Calculated properties

crystal, case, method, remark, effective coordination number averaged over La sites, mean La–ligand bond length [Å], mean net atomic charge of La from Bader analysis [e], shortest lanthanum–hydrogen distance [Å], change in bond vectors far from the dopant atoms (mean) [Å]
unsupported (-111) nanosheet comprising 6 cationic layers of m-ZrO2 (P21/c), "with 2 H2O taken up on each face, doped with 1 La for Zr and 1 interstitial H per 44 Å² cell, dopants in the middle layers", r2SCAN+rVV10, not checked against measurements, 6.8, 2.371, 2.15, 2.88, 0.05